[HSE06 on r2SCAN geometries] InGaZnO4 quenched into the amorphous state at 3 K ps⁻¹, O atom (bonded to 1 In, 2 Ga and 1 Zn; 2.71 Å from the defect) at an O vacancy holding one H (charge -1; as H on metal; the missing O was bonded to 1 In, 1 Ga and 1 Zn; nearest metals In at 1.7 Å, Ga at 1.8 Å, Zn at 2.1 Å, Zn at 2.8 Å and Ga at 3.1 Å) (remark: such values missed their lab check; a learned potential made the glass; metals trap two of the electrons, and in HSE06 such forms are almost never as stable as charge +1): quadrupole coupling C_Q of ¹⁷O = -4.98 MHz